{"compound": "Ag₂Ga₂ScSr", "space_group": "P-3m1", "method": "DFT-HSE06", "bulk modulus [GPa]": 59}
{"compound": "MgPd5Al2", "space_group": "I4/mmm", "method": "DFT-r2SCAN", "bulk modulus [GPa]": 149}
{"compound": "MgSi₂SrZn", "space_group": "P4₂/mmc", "method": "PET-OMat-S (machine-learned potential)", "bulk modulus [GPa]": 52}
{"compound": "NbPbS₃", "space_group": "Pm-3m", "method": "PET-MAD-S 1.6 (machine-learned potential)", "bulk modulus [GPa]": 96}
{"compound": "MnCo2Pt5Ni2", "space_group": "P2/m", "method": "DFT-PBEsol", "bulk modulus [GPa]": 236}
{"compound": "Mo₃W₅", "space_group": "P4/mmm", "method": "DFT-r2SCAN", "bulk modulus [GPa]": 303}
{"compound": "Co₄Sb₃SnZr₈", "space_group": "Cm", "method": "PET-OMat-S (machine-learned potential)", "bulk modulus [GPa]": 112}
{"compound": "MnPt2Pd8", "space_group": "C2/m", "system": "spins ferromagnetic", "method": "DFT-PBEsol", "bulk modulus [GPa]": 210}
{"compound": "Ge₂Hf₂NiPt", "space_group": "R3m", "system": "constrained to the Ti₂PtNiGe₂ lattice", "method": "DFT-PBEsol", "bulk modulus [GPa]": 241}
{"compound": "Pb5S4Se", "space_group": "I4/m", "method": "DFT-r2SCAN", "bulk modulus [GPa]": 56}
{"compound": "CoNbRu", "space_group": "P6₃/mmc", "method": "SevenNet-l3i5 (machine-learned potential)", "bulk modulus [GPa]": 226}
{"compound": "Ba₃Lu₂Se₆", "space_group": "I4/mmm", "method": "MACE-MPA-0 (machine-learned potential)", "bulk modulus [GPa]": 41}